Simulation summary

Task: estimate the r²SCAN result for the (0001) facet of Pt2Sn3 (space group P6_3/mmc) (19.5 Å film).
Answer: electronic density of states near the Fermi level (within about 0.2 eV) 0.381 states/eV per atom

Q: What does BLYP give for W3SiGe5 (space group Fmm2)?
A: The electronic density of states near the Fermi level (within about 0.2 eV) is 0.248 states/eV per atom.

Q: What does GGA-PBE give for the (10-10) facet of Ta2V3Si (space group P6_3/mmc) (4.3 Å film)?
A: The electronic density of states near the Fermi level (within about 0.2 eV) is 1.538 states/eV per atom.

Q: What does r²SCAN give for Ce2NiSi3 (space group P-6m2) (remark: doubtful)?
A: The electronic density of states near the Fermi level (within about 0.2 eV) is 0.863 states/eV per atom.

Q: What does LDA give for the (11-20) surface of WC-type TaC (space group P-6m2) (9.1 Å film)?
A: The electronic density of states near the Fermi level (within about 0.2 eV) is 0.551 states/eV per atom.

Q: What does RPBE give for the (100) surface of WMoSi4 (space group C2/m) (7.8 Å film)?
A: The electronic density of states near the Fermi level (within about 0.2 eV) is 0.575 states/eV per atom.

Q: What does rev-vdW-DF2 give for a (11-20) film of HfB2 (about 8 Å thick)?
A: The electronic density of states near the Fermi level (within about 0.2 eV) is 0.438 states/eV per atom.

Task: estimate the GGA-PBE result for the (001) facet of rock-salt zirconium carbide (14.0 Å film).
Answer: electronic density of states near the Fermi level (within about 0.2 eV) 0.163 states/eV per atom

Q: What does r2SCAN+D3(BJ) give for a 2D sheet of TaWMo2S8 (space group Cm) (2 layers)?
A: The electronic density of states near the Fermi level (within about 0.2 eV) is 0.257 states/eV per atom.

Q: What does revPBE give for a (010) film of NbWMo (about 9 Å thick (on the ordered crystal's own axes), with Ta for the outermost Mo)?
A: The electronic density of states near the Fermi level (within about 0.2 eV) is 0.833 states/eV per atom.

Q: What does GGA-PBE give for YRu2Si2 (space group I4/mmm)?
A: The electronic density of states near the Fermi level (within about 0.2 eV) is 0.505 states/eV per atom.

Task: estimate the GGA-PBE result for the (010) facet of ordered Hf0.5Zr0.5Si (space group P2_1/m) (3.8 Å film) (remark: doubtful).
Answer: electronic density of states near the Fermi level (within about 0.2 eV) 0.598 states/eV per atom

Task: estimate the LDA result for corundum-type titanium(III) oxide (space group R-3c) (remark: doubtful).
Answer: electronic density of states near the Fermi level (within about 0.2 eV) 0.435 states/eV per atom

Task: estimate the GGA-PBE result for the (100) facet of ordered Zr0.5Ti0.5Si (space group Pmn2_1) (5.5 Å film).
Answer: electronic density of states near the Fermi level (within about 0.2 eV) 0.542 states/eV per atom

Q: What does LDA give for ZnSnCTe (space group R3m)?
A: The electronic density of states near the Fermi level (within about 0.2 eV) is 0.305 states/eV per atom and the mean magnitude of the group velocity on the Fermi surface is 5.076 10⁵ m/s.

Task: estimate the GGA-PBE result for the (100) facet of LiCu2P2 (space group I4/mmm) (7.8 Å film).
Answer: electronic density of states near the Fermi level (within about 0.2 eV) 0.352 states/eV per atom

Q: What does GGA-PBEsol give for the (001) facet of B1 hafnium nitride (13.5 Å film)?
A: The electronic density of states near the Fermi level (within about 0.2 eV) is 0.278 states/eV per atom.

Task: estimate the GGA-PBE result for the (100) surface of NbWCr2N2 (space group P4/nmm) (4.5 Å film) (remark: doubtful).
Answer: electronic density of states near the Fermi level (within about 0.2 eV) 1.081 states/eV per atom

Q: What does GGA-PBE give for the (0001) facet of titanium (Ti) (space group P6/mmm) (7.5 Å film)?
A: The electronic density of states near the Fermi level (within about 0.2 eV) is 1.523 states/eV per atom.

Q: What does r²SCAN give for the (001) facet of FeB-type titanium monosilicide (9.9 Å film)?
A: The electronic density of states near the Fermi level (within about 0.2 eV) is 0.770 states/eV per atom.

Task: estimate the LDA result for a sheet of Hf2SSe2Te (space group Pm) (3 layers) (remark: doubtful).
Answer: electronic density of states near the Fermi level (within about 0.2 eV) 0.117 states/eV per atom

Q: What does GGA-PBE give for the (010) facet of ordered Ta0.5Nb0.5N (space group Pmc2_1) (5.7 Å film)?
A: The electronic density of states near the Fermi level (within about 0.2 eV) is 0.417 states/eV per atom.

Task: estimate the GGA-PBE result for the (100) facet of GaSn (space group I-4m2) (13.9 Å film).
Answer: electronic density of states near the Fermi level (within about 0.2 eV) 0.354 states/eV per atom

Task: estimate the r²SCAN result for the (001) facet of ruthenium (Ru) (space group Fm-3m) (7.5 Å film).
Answer: electronic density of states near the Fermi level (within about 0.2 eV) 1.326 states/eV per atom